DFT results

formula, case, theory, remark, result
Ge-O bond breaking by HF2⁻(aq) in SiGe modeled as a GeH(SiH3)2-OH cluster, "with 3 extra explicit water molecules and 1 M etchant, via an associative route", PBE0-D3(BJ)/SMD//B3LYP-D4, this method missed its lab check, "Gibbs energy barrier at 25 °C (largest rise from the reactants or any minimum reached first) 49.6 kJ/mol; log10 of the Eyring rate per bond in s⁻¹ (25 °C, 1 mol/L of etchant) 4.1"
the aqueous cleavage of the In-N bond of In(NH2)2(NH3)-NHIn(NH2)2(NH3) (a cluster model of InN) by F⁻, "3 further explicit waters, etchant at 1 mol/L, a path on which the metal first binds the new group", PBE0-D3(BJ)/SMD//B3LYP-D4, "this method missed its lab check; the metal has fewer neighbors than in many solids, so may react far more easily than its film; the metal may hold too few waters; ωB97M-V's barriers on metals are below measured ones; forms with a further bridge, which can be much lower, were left out", "Gibbs energy barrier at 25 °C (largest rise from the reactants or any minimum reached first) 52.9 kJ/mol; log10 of the Eyring rate per bond in s⁻¹ (25 °C, 1 mol/L of etchant) 3.5"
the aqueous oxidation of the Si-Ge bond of SiH2(GeH3)-GeH3 (a cluster model of SiGe) by H2O2, "4 further explicit waters, etchant at 1 mol/L, one-step oxidation", ωB97M-V/C-PCM//B3LYP-D4, this method missed its lab check; ωB97M-V's barriers for Ge and SiGe are far above those from measured etch rates, "Gibbs energy barrier at 25 °C (largest rise from the reactants or any minimum reached first) 141.8 kJ/mol; log10 of the Eyring rate per bond in s⁻¹ (25 °C, 1 mol/L of etchant) -12.0"
cleavage of the Si–O bond by HF in water for the SiF3-OSiH3 cluster model of SiO2, "with 2 extra explicit water molecules and 1 M etchant, via an associative route", LC-ωPBE-D3(BJ)/SMD//B3LYP-D4, this method missed its lab check, "Gibbs energy barrier at 25 °C (largest rise from the reactants or any minimum reached first) 49.5 kJ/mol; log10 of the Eyring rate per bond in s⁻¹ (25 °C, 1 mol/L of etchant) 4.1"
cleavage of the Hf-O bond in HfF3-OSi(OH)3 (a model cluster for Hf silicate) by aqueous HCl, "3 more waters included explicitly, 1 mol dm⁻³ etchant with its components already associated, metal first takes up the new ligand", PBE0-D3(BJ)/SMD//B3LYP-D4, "this method missed its lab check; the metal has fewer neighbors than in many solids, so may react far more easily than its film; the metal may hold too few waters; ωB97M-V's barriers on metals are below measured ones; forms with a further bridge, which can be much lower, were left out", "Gibbs energy barrier at 25 °C (largest rise from the reactants or any minimum reached first) 44.7 kJ/mol; log10 of the Eyring rate per bond in s⁻¹ (25 °C, 1 mol/L of preassociated etchant) 5.0"
Si–N bond cleavage by aqueous HF2⁻ in the silicon nitride cluster model Si(NH2)2(OH)-NHSiH3, "microsolvated with 1 extra H2O, 1 mol·L⁻¹ etchant, associative (via adduct)", ωB97M-V/SMD//B3LYP-D4, "this method missed its lab check; probably overstates the barrier, as another protonated group would leave first; with so few waters the barrier may be far off; ωB97M-V's Si-N barriers are far below those from measured etch rates", "Gibbs energy barrier at 25 °C (largest rise from the reactants or any minimum reached first) 69.6 kJ/mol; log10 of the Eyring rate per bond in s⁻¹ (25 °C, 1 mol/L of etchant) 0.6; log10 of the second-order Eyring rate constant per bond in L mol⁻¹ s⁻¹ (25 °C, dilute limit) 3.4"
cleavage of the Si–O bond by H3PO4 in water for the Si(OSiH3)F2-OSiH3 cluster model of SiO2, "with 6 extra explicit water molecules and 1 M etchant, via an associative route", LC-ωPBE-D3(BJ)/SMD//B3LYP-D4, this method missed its lab check, "Gibbs energy barrier at 25 °C (largest rise from the reactants or any minimum reached first) 67.5 kJ/mol; log10 of the Eyring rate per bond in s⁻¹ (25 °C, 1 mol/L of etchant) 1.0"
Si-Si bond of the SiGe cluster model SiF3-Si(GeH3)3 undergoing oxidation by HO2⁻ in aqueous solution, "3 further explicit waters, etchant at 1 mol/L, a second alternative to the lowest path found, multistep oxidation", r²SCAN-D4/SMD//B3LYP-D4, "this method missed its lab check; rough, as a constrained structure stands in for a saddle", Gibbs energy barrier at 25 °C (largest rise from the reactants or any minimum reached first) 29.5 kJ/mol
oxidation of the Ge–Si bond in the SiGe cluster model GeH2F-SiH3 by HO2⁻ in water, "stepwise oxidation mechanism, 3 additional explicit waters, etchant concentration 1 mol/L", r²SCAN-D4/SMD//B3LYP-D4, this method missed its lab check; counts from a minimum that may not be reached; ωB97M-V's barriers for Ge and SiGe are far above those from measured etch rates, "Gibbs energy barrier at 25 °C (largest rise from the reactants or any minimum reached first, even off the path) 39.9 kJ/mol; log10 of the Eyring rate per bond in s⁻¹ (25 °C, 1 mol/L of etchant) 5.8"
H3PO4-mediated Si–Ge bond hydrolysis in SiH(OH)2–GeH3 (SiGe cluster model) in water, "with 3 extra explicit water molecules and 1 M etchant, via an associative route", LC-ωPBE-D3(BJ)/SMD//B3LYP-D4, this method missed its lab check; ωB97M-V's barriers for Ge and SiGe are far above those from measured etch rates, "Gibbs energy barrier at 25 °C (largest rise from the reactants or any minimum reached first) 100.8 kJ/mol; log10 of the Eyring rate per bond in s⁻¹ (25 °C, 1 mol/L of etchant) -4.9"
OH⁻/N(CH3)4⁺ etching of the Ge-H bond of the GeH2(GeH3)-H cluster (model for Ge) in water, "alternative to the most favorable pathway found, direct with no intermediate adduct, 3 additional explicit H₂O, 1 M preformed etchant complex", ωB97M-V/C-PCM//B3LYP-D4, this method missed its lab check; ωB97M-V's barriers for Ge and SiGe are far above those from measured etch rates, Gibbs energy barrier at 25 °C (largest rise from the reactants or any minimum reached first) 131.1 kJ/mol
the aqueous cleavage of the Al-As bond of Al(OH)2(H2O)-AsH2 (a cluster model of AlAs) by acid hydrolysis with H3O⁺, "3 further explicit waters, etchant at 1 mol/L, an alternative to the lowest path found, hydrolysis", r²SCAN-D4/SMD//B3LYP-D4, "this method missed its lab check; the metal has fewer neighbors than in many solids, so may react far more easily than its film; the metal may hold too few waters; ωB97M-V's barriers on metals are below measured ones", Gibbs energy barrier at 25 °C (largest rise from the reactants or any minimum reached first) 38.7 kJ/mol